DFT results

Formula  Space group  System  Method  Formation energy from the elements [eV/atom]
Mn$_{16}$Rh$_{15}$GaSi$_{16}$  #8  -  r²SCAN  -0.67
Ag2BeSnSe4  I-4  -  r²SCAN  -0.45
tetragonal lanthanum orthovanadate  #141  spin-restricted  r²SCAN  -3.29
Ta$_{2}$Mo$_{2}$C$_{3}$  #12  -  r²SCAN  -0.41
Rb$_{5}$GdMo$_{4}$O$_{16}$  #10  -  r2SCAN+U  -2.34
BaZnB$_{2}$O$_{5}$  #5  -  r²SCAN  -2.61
Ga$_{2}$Se$_{5}$  #2  -  r2SCAN+rVV10  -0.47
Zn7Rh(O2)8  P-1  -  r²SCAN  -0.79
BaPbO$_{2}$  #15  -  r²SCAN  -2.04
NiRhAs$_{6}$  #59  -  r²SCAN  -0.33
Ca$_{2}$Ge$_{7}$O$_{16}$  #117  -  r²SCAN  -2.12
Ba$_{3}$MgTaNbO$_{9}$  #156  -  r²SCAN  -3.26
Ti$_{4}$RuHg  #123  -  r²SCAN  -0.34
Ag$_{4}$Cd$_{3}$Sn$_{2}$Se$_{9}$  #1  spin-restricted  r2SCAN+rVV10  -0.39
SrMgAg  Pnma  -  r²SCAN  -0.23
Ca$_{7}$TiN$_{6}$  #72  -  r²SCAN  -1.18